First-principles data

At the PBEsol level, orthorhombic Ta₂VN₃ (Ima2, no. 46) shows an elastic Debye temperature of 589.7 K.
At the PET-OMat-S (machine-learned potential) level, rhombohedral Hf₂InN (R3m, no. 160) shows an elastic Debye temperature of 336.9 K.
According to PBEsol, Ag2NaInBr4 (P2/m) has an elastic Debye temperature of 129.2 K.
At the PBEsol level, monoclinic Mg₃Zn₃S₂Se₄ (Cm, no. 8) shows an elastic Debye temperature of 272.9 K and a hole mass (harmonic mean over directions) of 0.408 m_e.
At the SevenNet-0 (machine-learned potential) level, rhombohedral La₂YScO₆ (R3, no. 146) shows an elastic Debye temperature of 388.6 K.
According to r2SCAN, orthorhombic CuInSTe (I2₁2₁2₁, no. 24) has an elastic Debye temperature of 233.0 K.
According to PBEsol, rhombohedral BaPdAgIn (R3m, no. 160) has an elastic Debye temperature of 187.0 K.
According to PBEsol, monoclinic Cd₂Zr₃O₈ (C2/m, no. 12) has an elastic Debye temperature of 347.0 K.